Computed values

Nb2Sn3CdBa6O18 (space group I4/m), carriers: holes by hybrid DFT (HSE06) => minimum effective mass of holes over all directions at the HSE06 level 0.46 m₀, density of states effective mass of holes calculated with the HSE06 hybrid functional 1.34 m₀, assured DOS mass md* for holes from HSE06 1.34 m₀, HSE06 hole complexity factor 2.7, assured valence-band Fermi surface complexity factor Nv*K* from HSE06 2.7, minimum vertical separation between the two highest valence bands near the VBM (HSE06) 0.95 eV
Sn3Tl4O8 (space group P-3m1), carriers: holes by hybrid DFT (HSE06) => minimum effective mass of holes over all directions at the HSE06 level 1.39 m₀, HSE06 hole effective mass along the heaviest direction 5.28 m₀, density of states effective mass of holes calculated with the HSE06 hybrid functional 4.41 m₀, assured DOS mass md* for holes from HSE06 4.41 m₀, HSE06 hole complexity factor 2, assured valence-band Fermi surface complexity factor Nv*K* from HSE06 2